4H-SiC (space group P6₃mc) in which Mg replaces 6.25% of the Si atoms (3.0×10²¹ cm⁻³), periodic array of neutral dopants, site beside 4 C (quasi-cubic), at the undoped r2SCAN lattice, site symmetry 3m, no spin-orbit coupling | r2SCAN (remark: not checked against measurements; another form is close in energy, and other methods may prefer it; the valence band edge is ill-defined) | theoretical band-centre energy of the second-lowest minority-spin gap-state band, referenced to the VBM: 1.24 eV | theoretical bottom of the second-lowest minority-spin impurity band in the gap above the valence band edge: 0.69 eV | theoretical maximum energy of the second-lowest minority-spin in-gap impurity band above the VBM: 1.56 eV | filling of the second-lowest minority-spin impurity band in the gap: 0.0 % | Mg share of the second-lowest minority-spin impurity band in the gap: 8 % | weight of the second-lowest minority-spin in-gap impurity band on the atoms neighboring Mg: 69 %